First-principles data

compound, space group, system, functional, remark, ν_harm [1/cm]
HZO (HfZrO4), Pc, "complex of a C-on-O substitution and a Ti-on-Hf substitution, polar orthorhombic phase, Hf and Zr in alternate (001) planes, charge +2, at a 3-fold site of O, C1 symmetry, local vibrational mode: the only one", PBEsol at r2SCAN's lattice, "its lab check passed, but had no case like this", 954